Relaxed structures from a DFT study of an N dangling bond (backed by two Si) near the interface of Si3N4 on the polar faces of Al0.25Ga0.75N

They can include metastable forms and reference structures, such as a clean host or a free molecule. Learned potentials proposed many of the starting structures, and made any amorphous part.

A reaction's end (Al20Ga55H23N146Si50), relaxed in r2SCAN:
294
Lattice="11.4786 0 0 -0.4415 11.4701 0 -0.3003 -0.2072 23.7841" pbc="T T T"
H 7.275 10.323 0.019
N 10.197 1.203 0.48
N 0.042 6.634 0.541
N 9.176 4.41 0.683
N 6.992 1.983 0.783
N 3.836 2.719 0.837
N 0.751 3.524 0.844
N 6.089 5.029 0.769
N 2.127 8.901 0.836
N 10.563 9.684 0.817
N 4.305 11.082 0.78
N 1.637 0.42 0.944
N 3.102 5.808 0.943
N 8.304 7.373 0.917
N 5.244 8.044 0.907
N 7.469 10.426 1.005
Ga 8.743 2.5 1.244
Ga 10.141 7.861 1.328
Al 9.25 10.971 1.312
Ga 6.537 0.281 1.423
Ga 3.36 0.897 1.437
Al 0.406 1.681 1.356
Ga 5.69 3.19 1.399
Ga 10.953 4.876 1.401
Ga 7.836 5.574 1.444
Al 4.764 6.272 1.448
Ga 1.792 7.052 1.371
Al 0.841 10.191 1.409
Ga 2.581 4.1 1.456
Ga 6.987 8.635 1.539
Ga 3.902 9.332 1.493
N 9.229 10.94 3.23
N 0.36 1.757 3.271
N 8.792 2.518 3.252
N 10.966 4.849 3.312
N 10.104 7.845 3.288
N 0.863 10.079 3.319
N 6.529 0.209 3.37
N 3.492 0.958 3.382
N 5.664 3.324 3.356
N 2.578 4.059 3.403
N 7.826 5.55 3.366
N 4.826 6.332 3.369
N 1.737 7.115 3.368
N 6.949 8.616 3.447
N 3.898 9.323 3.418
Ga 1.686 0.447 3.917
Ga 10.099 1.244 3.94
Ga 6.999 2.016 3.93
Ga 9.203 4.289 3.95
Al 3.043 5.832 3.922
Ga 10.549 9.652 3.926
Ga 3.904 2.757 3.986
Ga 0.807 3.521 3.964
Al 6.089 5.06 3.972
Ga -0.031 6.613 3.989
Ga 8.334 7.346 3.973
Al 5.218 8.081 4.011
Al 2.138 8.859 3.993
Ga 7.457 10.437 3.966
Ga 4.345 11.146 4.031
N 3.001 5.847 5.847
N 1.696 0.463 5.89
N 10.099 1.23 5.892
N 6.99 1.961 5.9
N 3.897 2.753 5.928
N 0.777 3.547 5.919
N 9.255 4.303 5.899
N 6.108 5.046 5.856
N -0.028 6.562 5.939
N 8.338 7.363 5.909
N 5.193 8.132 5.89
N 2.166 8.856 5.895
N 10.539 9.655 5.877
N 7.425 10.458 5.917
N 4.371 11.132 5.983
Al 6.55 0.216 6.528
Ga 8.764 2.502 6.51
Ga 5.672 3.262 6.531
Ga 2.572 4.055 6.521
Al 10.985 4.805 6.519
Ga 7.875 5.561 6.494
Ga 4.776 6.323 6.516
Al 1.724 7.099 6.489
Ga 10.115 7.877 6.528
Ga 6.978 8.646 6.501
Al 3.895 9.368 6.521
Ga 0.834 10.148 6.548
Ga 9.214 10.918 6.539
Ga 3.455 0.967 6.561
Ga 0.388 1.74 6.556
N 6.54 0.218 8.432
N 10.996 4.794 8.414
N 7.829 5.557 8.429
N 1.73 7.1 8.378
N 6.947 8.628 8.444
N 3.925 9.331 8.411
N 3.425 1.005 8.524
N 0.421 1.702 8.527
N 8.76 2.505 8.452
N 5.634 3.287 8.489
N 2.615 4.01 8.482
N 4.83 6.319 8.474
N 10.109 7.915 8.468
N 0.85 10.195 8.522
N 9.216 10.917 8.49
Ga 9.202 4.316 9.023
Al 6.109 5.036 9.048
Ga -0.035 6.608 9.021
Ga 8.318 7.364 9.011
Al 5.224 8.093 9.028
Ga 10.091 1.238 9.106
Ga 6.983 2 9.089
Al 3.902 2.76 9.1
Ga 0.845 3.519 9.128
Ga 3.024 5.818 9.088
Ga 2.157 8.861 9.113
Ga 7.431 10.409 9.079
Ga 4.312 11.137 9.06
Al 1.722 0.457 9.169
Ga 10.563 9.696 9.187
N 9.198 4.318 10.945
N 6.13 5.005 10.941
N -0.013 6.651 10.942
N 8.346 7.387 10.918
N 5.212 8.09 10.916
N 10.072 1.298 11.049
N 3.906 2.769 11
N 2.967 5.846 11.036
N 7.435 10.411 11.039
N 4.264 11.052 10.999
N 1.694 0.459 11.099
N 7.041 1.982 11.061
N 0.822 3.497 11.126
N 2.183 8.811 11.08
N 10.562 9.758 11.206
Ga 10.974 4.873 11.513
Ga 6.469 0.166 11.581
Al 8.789 2.583 11.569
Ga 5.674 3.234 11.63
Ga 7.862 5.626 11.573
Ga 4.785 6.275 11.559
Ga 10.101 7.904 11.6
Ga 6.985 8.599 11.562
Al 3.931 9.271 11.608
Ga 3.486 0.973 11.703
Al 0.354 1.711 11.652
Al 1.672 7.076 11.675
Ga 2.605 4.062 11.779
Ga 9.133 11.027 11.751
Ga 0.946 10.12 11.87
H 0.226 1.51 13.228
H 3.777 1.14 13.289
N 6.085 -0.022 13.407
N 8.946 2.95 13.374
N 10.803 5.211 13.432
N 8.076 5.776 13.485
N 5.007 6.109 13.458
N 1.394 7.157 13.546
N 9.991 7.824 13.495
N 6.977 8.286 13.45
N 4.055 8.695 13.557
N 5.568 3.141 13.719
N 2.95 4.279 13.652
N 9.02 -0.007 13.792
N 1.567 9.836 13.818
H 6.54 3.382 13.947
H -0.013 4.54 13.857
Si 9.16 4.577 13.91
H 4.262 9.63 13.949
Si 8.394 7.418 14.004
Si 5.486 7.62 14.045
Si -0.213 6.847 14.113
Si 4.552 4.653 14.212
H 0.437 2.648 14.287
Si 2.38 8.348 14.316
H 9.317 10.968 14.346
Si 5.573 1.322 14.415
Si 8.832 1.718 14.543
Si 6.95 11.175 14.473
N 0.544 3.392 14.991
N 7.245 1.378 15.107
Si 2.162 3.902 15.11
Si 0.879 10.602 15.111
N 1.504 0.803 15.378
N 10.652 10.646 15.537
N 9.245 4.363 15.57
N 4.636 0.447 15.749
N 3.34 2.732 15.7
N 8.459 7.855 15.714
N 10.08 1.844 15.762
N 5.683 7.655 15.758
N 6.584 10.178 15.786
N -0.384 6.8 15.867
Si 10.618 3.466 16.02
N 4.696 4.823 15.95
N 2.801 8.049 16.007
Si -0.122 0.808 16.138
Si 3.002 1.171 16.143
H 9.048 5.134 16.191
N 1.941 5.26 16.234
Si 7.031 8.589 16.297
Si 4.364 7.93 16.75
Si 4.486 3.335 16.841
Si 9.801 7.584 16.75
N 1.271 10.02 16.752
Si 5.257 10.862 16.77
H 6.287 1.992 16.926
H 8.04 2.655 16.951
Si 0.495 5.756 17.003
Si 3.429 5.398 17.054
Si -0.38 10.198 17.156
H 7.797 3.186 17.403
N 4.237 9.577 17.388
N 11.073 4.204 17.473
Si 2.5 9.167 17.453
N 5.574 2.295 17.589
H 6.823 6.021 17.705
N 2.568 1.348 17.793
N 10.288 8.916 17.799
N -0.161 0.315 17.866
N 9.402 6.432 17.946
N 6.841 0.122 18.031
N 4.047 6.702 17.953
N 7.08 8.77 18.011
N 3.456 4.009 18.058
H 1.987 0.623 18.183
N 0.61 6.753 18.439
H 8.784 2.145 18.544
Si 7.937 5.992 18.667
Si 7.366 10.364 18.738
Si 2.651 2.727 18.8
Si 10.087 3.883 18.933
Si 5.891 1.263 19.017
N 9.67 2.209 19.041
N 8.38 4.443 19.244
Si 10.574 6.516 19.227
N 2.107 8.851 19.194
Si 10.368 0.678 19.301
N 8.973 10.671 19.373
Si 10.104 9.295 19.502
Si 6.498 8.13 19.575
Si 4.272 6.28 19.677
N 4.968 -0.069 19.823
N 1.284 3.023 19.84
Si 1.606 7.269 19.797
N 10.949 4.99 19.941
N 3.798 2.305 19.987
N 5.424 4.906 20.015
N 2.566 5.862 20.138
N 7.495 6.87 20.109
N 4.89 7.925 20.127
N 6.394 2.481 20.216
N 9.9 7.769 20.176
N 6.634 9.758 20.177
Si 7.115 4.042 20.309
N 2.136 0.317 20.376
Si 1.715 10.062 20.442
Si 1.134 4.656 20.482
N -0.031 9.886 20.454
Si 4.889 3.375 20.605
Si 3.766 0.745 20.659
Si 4.775 9.735 20.666
Si 1.124 1.592 20.928
N 10.992 0.918 21.027
H -0.391 10.693 20.981
Si 8.694 7.376 21.328
N 0.706 7.371 21.42
H 0.164 8.234 21.377
N 3.133 9.872 21.541
Si 7.259 10.096 21.775
N 8.364 0.285 22.024
N 7.346 4.316 22.046
N 0.779 4.832 22.195
N 9.546 6.03 22.22
N 8.208 8.751 22.18
N 4.071 0.943 22.337
N 4.509 3.648 22.267
N 5.528 10.145 22.268
H 7.561 0.828 22.365
Si 9.807 1.255 22.384
N 1.67 2.299 22.408
N 10.11 3.037 22.383
H 5.474 6.141 22.395
Si -0.162 6.244 22.504
Si 8.959 4.405 22.693
Si 5.763 4.75 22.801
Si 4.047 10.827 22.815
Si 3.425 2.416 22.901
Si 0.371 3.353 22.905
H 1.903 8.674 23.599
H 10.209 9.454 23.577
H 7.946 7.325 23.69
H 4.973 7.897 23.67

A reaction's end (Al20Ga55H23N146Si50), relaxed in HSE06:
294
Lattice="11.4786 0 0 -0.4415 11.4701 0 -0.3003 -0.2072 23.7841" pbc="T T T"
H 7.298 10.319 0.022
N 10.199 1.204 0.48
N 0.04 6.634 0.535
N 9.176 4.411 0.681
N 6.994 1.982 0.802
N 3.835 2.718 0.834
N 0.752 3.525 0.841
N 6.09 5.028 0.766
N 2.125 8.903 0.846
N 10.564 9.684 0.828
N 4.306 11.077 0.774
N 8.306 7.375 0.92
N 5.245 8.044 0.915
N 1.638 0.419 0.96
N 3.101 5.809 0.964
N 7.473 10.423 1.009
Ga 8.745 2.5 1.246
Ga 10.141 7.861 1.334
Al 9.253 10.972 1.321
Ga 6.539 0.276 1.424
Ga 3.365 0.896 1.436
Al 0.407 1.681 1.359
Ga 5.69 3.192 1.399
Ga 10.953 4.876 1.396
Ga 7.835 5.575 1.442
Ga 1.789 7.053 1.374
Al 0.84 10.192 1.424
Ga 2.581 4.097 1.459
Al 4.765 6.271 1.455
Ga 6.989 8.633 1.545
Ga 3.902 9.331 1.497
N 9.229 10.939 3.238
N 0.359 1.758 3.275
N 8.794 2.518 3.254
N 10.965 4.849 3.309
N 10.104 7.843 3.294
N 0.863 10.078 3.331
N 6.529 0.207 3.372
N 3.496 0.957 3.383
N 5.664 3.323 3.357
N 2.577 4.056 3.405
N 7.827 5.549 3.366
N 4.828 6.331 3.375
N 1.734 7.115 3.371
N 3.899 9.323 3.421
N 6.95 8.615 3.452
Ga 1.689 0.449 3.916
Ga 10.099 1.244 3.942
Ga 7 2.015 3.927
Al 3.043 5.831 3.918
Ga 10.548 9.649 3.931
Ga 3.905 2.757 3.988
Ga 0.805 3.523 3.964
Ga 9.204 4.289 3.95
Al 6.09 5.058 3.974
Ga -0.032 6.61 3.992
Ga 8.332 7.343 3.977
Al 5.217 8.08 4.014
Al 2.14 8.856 3.997
Ga 7.455 10.436 3.969
Ga 4.346 11.145 4.035
N 3.001 5.845 5.846
N 1.696 0.462 5.89
N 10.099 1.228 5.894
N 6.99 1.959 5.9
N 3.897 2.752 5.929
N 0.776 3.545 5.919
N 9.254 4.301 5.9
N 6.109 5.044 5.859
N -0.03 6.56 5.941
N 8.337 7.361 5.912
N 5.194 8.13 5.893
N 2.166 8.854 5.898
N 10.538 9.652 5.881
N 7.424 10.456 5.921
N 4.37 11.131 5.985
Al 6.55 0.214 6.53
Ga 8.763 2.5 6.51
Ga 5.67 3.26 6.531
Ga 2.571 4.053 6.519
Al 10.985 4.803 6.521
Ga 7.875 5.559 6.496
Ga 4.775 6.321 6.514
Al 1.724 7.095 6.489
Ga 10.114 7.875 6.531
Ga 6.977 8.645 6.503
Al 3.896 9.365 6.522
Ga 0.834 10.148 6.546
Ga 9.213 10.917 6.541
Ga 3.454 0.966 6.561
Ga 0.387 1.738 6.554
N 6.539 0.216 8.434
N 10.994 4.791 8.416
N 7.828 5.554 8.431
N 1.729 7.097 8.379
N 6.946 8.626 8.446
N 3.924 9.329 8.412
N 3.425 1.002 8.523
N 0.419 1.7 8.525
N 8.759 2.502 8.452
N 5.633 3.284 8.488
N 2.614 4.009 8.479
N 4.828 6.316 8.473
N 10.107 7.912 8.471
N 0.848 10.192 8.519
N 9.214 10.914 8.492
Ga 9.201 4.311 9.023
Al 6.107 5.034 9.048
Ga -0.036 6.605 9.02
Ga 8.315 7.361 9.013
Al 5.224 8.089 9.028
Ga 10.09 1.236 9.104
Ga 6.982 1.999 9.088
Al 3.899 2.759 9.099
Ga 0.846 3.516 9.125
Ga 3.023 5.816 9.088
Ga 2.156 8.858 9.108
Ga 7.429 10.408 9.081
Ga 4.312 11.134 9.059
Al 1.72 0.454 9.166
Ga 10.562 9.694 9.188
N 9.198 4.315 10.946
N 6.127 5.001 10.942
N -0.016 6.646 10.942
N 8.343 7.383 10.921
N 5.212 8.084 10.917
N 10.07 1.295 11.046
N 3.904 2.766 10.999
N 2.965 5.843 11.036
N 7.433 10.409 11.043
N 4.265 11.046 10.998
N 1.691 0.453 11.091
N 7.038 1.98 11.059
N 0.822 3.497 11.121
N 2.179 8.808 11.076
N 10.559 9.755 11.207
Ga 10.973 4.869 11.513
Ga 6.467 0.164 11.584
Al 0.354 1.71 11.642
Al 8.788 2.58 11.567
Ga 5.67 3.23 11.627
Ga 7.861 5.621 11.573
Ga 4.783 6.27 11.56
Ga 10.098 7.9 11.601
Ga 6.983 8.594 11.564
Al 3.928 9.265 11.601
Ga 3.481 0.967 11.696
Al 1.669 7.074 11.674
Ga 9.133 11.026 11.747
Ga 2.604 4.059 11.777
Ga 0.943 10.117 11.866
H 0.234 1.507 13.22
H 3.748 1.129 13.284
N 6.088 -0.003 13.413
N 8.948 2.947 13.372
N 10.805 5.205 13.434
N 8.078 5.768 13.483
N 5.009 6.098 13.459
N 1.387 7.16 13.546
N 9.985 7.814 13.494
N 6.973 8.274 13.452
N 4.051 8.685 13.554
N 5.564 3.134 13.727
N 2.946 4.28 13.654
N 9.02 -0.002 13.797
N 1.565 9.834 13.816
H 6.533 3.381 13.949
H -0.016 4.537 13.863
Si 9.164 4.572 13.906
H 4.261 9.618 13.943
Si 8.389 7.407 14.005
Si 5.482 7.611 14.043
Si -0.219 6.842 14.111
Si 4.545 4.646 14.217
H 0.446 2.646 14.3
Si 2.376 8.349 14.314
Si 5.588 1.334 14.429
H 9.316 10.976 14.351
Si 8.841 1.72 14.544
Si 6.95 11.185 14.477
N 0.549 3.392 14.998
N 7.254 1.381 15.117
Si 2.164 3.91 15.116
Si 0.884 10.602 15.112
N 1.511 0.803 15.382
N 10.659 10.652 15.535
N 9.244 4.355 15.565
N 3.343 2.74 15.7
N 8.455 7.85 15.714
N 4.643 0.462 15.751
N 10.091 1.845 15.759
N 5.68 7.655 15.755
N 6.583 10.181 15.786
N -0.392 6.795 15.865
Si 10.62 3.467 16.018
N 4.685 4.826 15.954
N 2.8 8.05 16.005
Si -0.112 0.809 16.138
Si 3.008 1.179 16.145
H 9.051 5.127 16.184
N 1.934 5.261 16.243
Si 7.027 8.591 16.291
Si 9.798 7.582 16.748
Si 4.364 7.934 16.746
N 1.27 10.02 16.749
Si 4.482 3.339 16.846
Si 5.258 10.868 16.769
H 6.284 1.992 16.929
H 8.047 2.635 16.955
Si 0.483 5.755 17.004
Si 3.422 5.402 17.056
Si -0.379 10.2 17.153
H 7.805 3.168 17.408
Si 2.5 9.165 17.446
N 4.233 9.58 17.377
N 11.065 4.211 17.471
N 5.571 2.298 17.589
H 6.82 6.033 17.709
N 2.567 1.358 17.79
N 10.286 8.916 17.791
N -0.159 0.314 17.863
N 9.403 6.432 17.947
N 6.828 0.125 18.031
N 4.043 6.707 17.952
N 7.075 8.775 18.006
N 3.459 4.015 18.065
H 1.983 0.633 18.177
N 0.605 6.756 18.435
H 8.795 2.152 18.542
Si 7.939 5.998 18.668
Si 7.359 10.369 18.731
Si 2.656 2.728 18.804
Si 10.086 3.891 18.93
Si 5.878 1.271 19.017
N 9.679 2.216 19.037
N 8.379 4.447 19.243
Si 10.573 6.521 19.228
N 2.108 8.85 19.186
Si 10.372 0.682 19.299
N 8.97 10.676 19.362
Si 10.1 9.3 19.49
Si 6.497 8.133 19.569
Si 4.271 6.284 19.672
N 4.969 -0.069 19.822
N 1.293 3.03 19.842
Si 1.602 7.269 19.787
N 10.95 4.994 19.939
N 3.807 2.297 19.983
N 5.422 4.911 20.025
N 2.563 5.867 20.133
N 7.493 6.872 20.107
N 4.89 7.931 20.12
N 6.391 2.491 20.211
N 9.894 7.777 20.173
N 6.634 9.761 20.172
Si 7.108 4.054 20.308
N 2.134 0.32 20.369
N -0.029 9.891 20.435
Si 1.716 10.064 20.427
Si 1.135 4.664 20.48
Si 4.89 3.374 20.606
Si 3.765 0.736 20.662
Si 4.777 9.741 20.658
Si 1.127 1.598 20.924
N 10.995 0.921 21.025
H -0.387 10.695 20.963
Si 8.69 7.378 21.323
H 0.148 8.224 21.349
N 0.695 7.366 21.401
N 3.135 9.886 21.526
Si 7.259 10.094 21.77
N 8.372 0.277 22.03
N 7.345 4.319 22.043
N 0.776 4.832 22.192
N 9.543 6.03 22.215
N 8.198 8.746 22.179
N 4.066 0.941 22.337
N 4.508 3.644 22.266
N 5.529 10.148 22.259
H 7.569 0.825 22.352
Si 9.812 1.253 22.387
N 1.67 2.3 22.406
N 10.11 3.035 22.388
H 5.463 6.137 22.394
Si -0.169 6.24 22.494
Si 8.958 4.405 22.692
Si 5.761 4.748 22.796
Si 4.049 10.828 22.808
Si 3.423 2.415 22.898
Si 0.369 3.352 22.902
H 1.894 8.685 23.61
H 10.215 9.46 23.591
H 7.953 7.331 23.695
H 4.975 7.889 23.681

A reaction's end (Al20Ga55H23N146Si50), relaxed in HSE06:
294
Lattice="11.4786 0 0 -0.4415 11.4701 0 -0.3003 -0.2072 23.7841" pbc="T T T"
H 7.299 10.319 0.022
N 10.199 1.204 0.48
N 0.04 6.635 0.535
N 9.176 4.411 0.681
N 6.994 1.983 0.802
N 3.836 2.718 0.834
N 0.753 3.525 0.841
N 6.09 5.028 0.767
N 2.125 8.903 0.846
N 10.564 9.685 0.829
N 4.307 11.078 0.773
N 8.307 7.375 0.92
N 5.245 8.044 0.916
N 1.638 0.419 0.96
N 3.101 5.809 0.964
N 7.473 10.423 1.009
Ga 8.745 2.501 1.246
Ga 10.142 7.861 1.334
Al 9.253 10.973 1.322
Ga 6.54 0.276 1.423
Ga 3.365 0.896 1.436
Al 0.407 1.682 1.359
Ga 5.69 3.193 1.4
Ga 10.954 4.876 1.396
Ga 7.835 5.576 1.442
Ga 1.789 7.054 1.374
Al 0.84 10.192 1.424
Ga 2.581 4.097 1.459
Al 4.765 6.271 1.455
Ga 6.989 8.634 1.545
Ga 3.902 9.331 1.497
N 9.229 10.94 3.238
N 0.36 1.759 3.275
N 8.794 2.518 3.254
N 10.966 4.85 3.309
N 10.104 7.844 3.294
N 0.863 10.078 3.331
N 6.529 0.207 3.371
N 3.496 0.957 3.383
N 5.664 3.324 3.358
N 2.577 4.057 3.405
N 7.827 5.55 3.366
N 4.828 6.331 3.375
N 1.734 7.115 3.371
N 3.899 9.323 3.421
N 6.95 8.616 3.452
Ga 1.689 0.449 3.916
Ga 10.1 1.245 3.942
Ga 7 2.015 3.927
Al 3.043 5.832 3.918
Ga 10.549 9.65 3.931
Ga 3.905 2.757 3.988
Ga 0.805 3.524 3.964
Ga 9.204 4.29 3.95
Al 6.09 5.058 3.974
Ga -0.032 6.611 3.992
Ga 8.332 7.344 3.977
Al 5.217 8.081 4.014
Al 2.14 8.856 3.997
Ga 7.455 10.437 3.97
Ga 4.347 11.145 4.035
N 3.001 5.845 5.846
N 1.696 0.463 5.89
N 10.099 1.229 5.894
N 6.99 1.96 5.9
N 3.897 2.752 5.929
N 0.777 3.546 5.919
N 9.254 4.302 5.9
N 6.109 5.044 5.859
N -0.03 6.561 5.941
N 8.337 7.362 5.912
N 5.194 8.131 5.893
N 2.166 8.854 5.898
N 10.538 9.653 5.882
N 7.425 10.457 5.921
N 4.37 11.131 5.985
Al 6.55 0.215 6.53
Ga 8.763 2.5 6.511
Ga 5.67 3.26 6.531
Ga 2.571 4.054 6.519
Al 10.985 4.803 6.521
Ga 7.875 5.56 6.496
Ga 4.775 6.322 6.514
Al 1.725 7.096 6.489
Ga 10.115 7.876 6.531
Ga 6.977 8.646 6.503
Al 3.897 9.366 6.522
Ga 0.834 10.148 6.546
Ga 9.213 10.918 6.542
Ga 3.455 0.966 6.562
Ga 0.388 1.739 6.554
N 6.539 0.217 8.434
N 10.994 4.792 8.416
N 7.828 5.555 8.431
N 1.729 7.097 8.379
N 6.946 8.627 8.447
N 3.925 9.329 8.412
N 3.425 1.002 8.524
N 0.42 1.701 8.525
N 8.759 2.503 8.452
N 5.633 3.285 8.489
N 2.614 4.01 8.48
N 4.828 6.316 8.473
N 10.107 7.912 8.472
N 0.848 10.192 8.519
N 9.214 10.915 8.492
Ga 9.201 4.312 9.023
Al 6.107 5.034 9.049
Ga -0.036 6.606 9.02
Ga 8.315 7.361 9.013
Al 5.224 8.09 9.028
Ga 10.09 1.236 9.104
Ga 6.982 2 9.088
Al 3.9 2.76 9.099
Ga 0.846 3.516 9.125
Ga 3.024 5.817 9.089
Ga 2.156 8.859 9.108
Ga 7.429 10.408 9.081
Ga 4.312 11.134 9.059
Al 1.72 0.455 9.165
Ga 10.562 9.694 9.188
N 9.198 4.316 10.946
N 6.128 5.001 10.942
N -0.015 6.647 10.942
N 8.344 7.384 10.921
N 5.212 8.084 10.917
N 10.07 1.295 11.046
N 3.904 2.767 10.999
N 2.966 5.844 11.036
N 7.433 10.409 11.043
N 4.266 11.047 10.999
N 1.691 0.454 11.091
N 7.039 1.98 11.059
N 0.822 3.497 11.121
N 2.179 8.809 11.076
N 10.559 9.755 11.207
Ga 10.974 4.869 11.513
Ga 6.467 0.165 11.585
Al 0.354 1.71 11.642
Al 8.788 2.581 11.567
Ga 5.67 3.23 11.627
Ga 7.861 5.622 11.573
Ga 4.783 6.271 11.56
Ga 10.098 7.901 11.601
Ga 6.983 8.595 11.564
Al 3.928 9.265 11.601
Ga 3.481 0.968 11.697
Al 1.669 7.074 11.674
Ga 9.133 11.027 11.748
Ga 2.605 4.059 11.777
Ga 0.943 10.118 11.866
H 0.234 1.508 13.22
H 3.744 1.129 13.285
N 6.088 -0.002 13.414
N 8.948 2.948 13.372
N 10.806 5.205 13.433
N 8.078 5.769 13.483
N 5.01 6.099 13.459
N 1.387 7.16 13.545
N 9.985 7.815 13.494
N 6.973 8.275 13.452
N 4.051 8.686 13.554
N 5.564 3.134 13.728
N 2.946 4.281 13.654
N 9.02 -0.001 13.798
N 1.565 9.835 13.816
H 6.534 3.382 13.949
H -0.015 4.538 13.863
Si 9.165 4.573 13.906
H 4.261 9.619 13.943
Si 8.39 7.408 14.005
Si 5.482 7.612 14.043
Si -0.219 6.843 14.111
Si 4.545 4.647 14.217
H 0.446 2.647 14.3
Si 2.377 8.35 14.313
Si 5.589 1.335 14.431
H 9.316 10.977 14.351
Si 8.841 1.721 14.544
Si 6.951 11.186 14.478
N 0.55 3.392 14.997
N 7.255 1.383 15.118
Si 2.165 3.91 15.116
Si 0.885 10.603 15.112
N 1.511 0.803 15.382
N 10.66 10.652 15.534
N 9.246 4.356 15.565
N 3.343 2.741 15.7
N 8.455 7.851 15.714
N 4.644 0.463 15.752
N 10.092 1.846 15.76
N 5.681 7.656 15.755
N 6.583 10.182 15.786
N -0.391 6.795 15.865
Si 10.621 3.468 16.018
N 4.685 4.826 15.954
N 2.801 8.051 16.005
Si -0.111 0.81 16.138
Si 3.009 1.179 16.145
H 9.052 5.128 16.184
N 1.935 5.261 16.242
Si 7.028 8.592 16.291
Si 9.799 7.583 16.748
Si 4.364 7.935 16.747
N 1.271 10.02 16.749
Si 4.482 3.34 16.846
Si 5.259 10.869 16.77
H 6.285 1.994 16.93
H 8.045 2.645 16.953
Si 0.483 5.756 17.004
Si 3.422 5.402 17.056
Si -0.379 10.2 17.152
H 7.804 3.174 17.412
Si 2.5 9.165 17.445
N 4.233 9.581 17.377
N 11.066 4.212 17.472
N 5.571 2.299 17.589
H 6.821 6.034 17.709
N 2.566 1.36 17.79
N 10.287 8.916 17.791
N -0.158 0.314 17.863
N 9.404 6.432 17.946
N 6.829 0.125 18.032
N 4.043 6.708 17.952
N 7.075 8.775 18.006
N 3.459 4.016 18.065
H 1.981 0.635 18.177
N 0.606 6.756 18.435
H 8.798 2.153 18.535
Si 7.939 5.998 18.668
Si 7.36 10.369 18.732
Si 2.657 2.73 18.805
Si 10.086 3.892 18.93
Si 5.878 1.271 19.017
N 9.68 2.216 19.035
N 8.38 4.448 19.244
Si 10.574 6.522 19.228
N 2.109 8.85 19.186
Si 10.373 0.682 19.298
N 8.971 10.677 19.362
Si 10.101 9.3 19.49
Si 6.497 8.134 19.57
Si 4.271 6.285 19.672
N 4.97 -0.068 19.822
N 1.293 3.031 19.843
Si 1.603 7.27 19.787
N 10.951 4.994 19.939
N 3.807 2.298 19.984
N 5.422 4.912 20.025
N 2.564 5.868 20.133
N 7.494 6.873 20.107
N 4.891 7.931 20.12
N 6.392 2.491 20.211
N 9.895 7.777 20.173
N 6.634 9.761 20.172
Si 7.109 4.055 20.308
N 2.134 0.321 20.369
N -0.029 9.891 20.435
Si 1.716 10.065 20.427
Si 1.136 4.665 20.48
Si 4.89 3.374 20.607
Si 3.765 0.737 20.662
Si 4.778 9.741 20.658
Si 1.127 1.599 20.924
N 10.996 0.922 21.024
H -0.386 10.697 20.963
Si 8.69 7.379 21.323
H 0.148 8.225 21.349
N 0.695 7.366 21.401
N 3.136 9.887 21.526
Si 7.26 10.095 21.77
N 8.373 0.278 22.029
N 7.345 4.319 22.044
N 0.777 4.832 22.192
N 9.543 6.031 22.215
N 8.199 8.747 22.179
N 4.067 0.942 22.337
N 4.509 3.644 22.266
N 5.529 10.148 22.259
H 7.569 0.825 22.351
Si 9.812 1.254 22.386
N 1.67 2.301 22.406
N 10.111 3.035 22.387
H 5.465 6.138 22.394
Si -0.169 6.241 22.494
Si 8.959 4.406 22.692
Si 5.761 4.749 22.796
Si 4.05 10.828 22.808
Si 3.424 2.415 22.898
Si 0.369 3.352 22.902
H 1.894 8.685 23.61
H 10.215 9.461 23.591
H 7.953 7.332 23.695
H 4.974 7.889 23.681
